AlTa(10-10) slab [P63/mmc], 12.6 Å film / DFT-PBEsol / surface energy γ: 2.1 J m-2
FeMnGe [Pnma] / DFT (LDA) / electronic DOS in a window of about ±0.4 eV centered on the Fermi energy: 0.540 states/eV per atom / near-E_F spin polarization: -50.64 % / largest on-site spin moment: 3.132 μ_B
Al8Ni4Mg [C2/m], neutral antisite Ni on the Al sublattice (10-fold site), 26-atom cell, from the pure elements / MACE-MPA-0 (machine-learned potential) / defect formation enthalpy ΔH_f: -0.4 eV
beta-molybdenum digermanide [I4/mmm], Mn substitutional on Ge, 5.56% Mn / DFT-r2SCAN / electronic DOS in a window of about ±0.4 eV centered on the Fermi energy: 0.283 states/eV per atom / near-E_F spin polarization: 26.12 % / total spin moment per cell: 3.606 μ_B / largest on-site spin moment: 3.958 μ_B
CdNaSbS3 [C2/c] / optB88-vdW / computed largest spacing between adjacent energy levels near the Fermi level: 1.581 eV / computed energy separation between the highest filled and lowest empty states: 1.581 eV
zincblende magnesium telluride, P substitutional on Mg, 1 in 16 / DFT (LDA) / total spin moment per cell: 0.996 μ_B / largest on-site spin moment: 0.258 μ_B
Sn3Pb3S4Se2 [P3m1], neutral antisite Pb on the Se sublattice (next to 6 Sn), 36-atom cell / DFT-r2SCAN / average nearest-neighbor outward relaxation at the defect site: 0.018 Å / greatest distance moved by any host atom: 0.253 Å
AuGa [P63/mmc], (11-20) surface, 9.6 Å film / HSEsol / computed band gap: 0.0 eV [lab value: bulk AuGa (B31): band gap 0 eV (a metal, no gap)]